formula  space group  system  theory  remark  result  lab value
B4C3  R-3m, no. 166  -  HSEsol  -  calculated band gap Eg 1.83 eV  -
InBN2  P-4m2, no. 115  ε_biax = -3% in the (001) plane  HSE06@PBE  -  calculated band gap Eg 1.88 eV  -
intermetallic TaRuCo2  P4/mmm, no. 123  -  PBEsol  -  bulk elastic modulus 283 GPa  -
NaN3 (sodium azide)  R-3m, no. 166  R-3m before relaxation  r2SCAN  doubtful  ΔEf -0.18 eV/atom  formation enthalpy = 5.186 kcal/mol